Computed values

Task: estimate the PBE+D3(BJ) result for a (11$\bar{2}$0) slab of AlGaInSb$_3$ (space group P3m1, trigonal) (6.6 Å film).
Answer: ionization energy 4.60 eV

Q: What does WC give for the (010) surface of wolframite-type ScTaO4 (space group P2/c) (5.7 Å film)?
A: The ionization energy is 7.01 eV.

Q: What does PW91 give for the (010) surface of In6P3Sb2As (space group Cm) (13.0 Å film)?
A: The ionization energy is 4.71 eV.

Q: What does revPBE+D3(BJ) give for a (110) slab of F$_6$GeKNa (space group F$\bar{4}$3m, cubic) (11.7 Å film)?
A: The ionization energy is 8.21 eV.

Task: estimate the LDA result for a (11$\bar{2}$0) slab of CuPt-type AlInP$_2$ (8.1 Å film).
Answer: ionization energy 5.64 eV

Q: What does GGA-PBEsol give for a (11$\bar{2}$0) slab of AlAsB$_2$P$_2$ (space group P3m1, trigonal) (8.3 Å film)?
A: The ionization energy is 4.76 eV.

Task: estimate the RPBE result for a (001) slab of GeO$_4$Si (space group C2, monoclinic) (12.7 Å film).
Answer: ionization energy 7.72 eV

Task: estimate the GGA-PBE result for a freestanding sheet of MoS$_2$Te$_2$W.
Answer: ionization energy 4.97 eV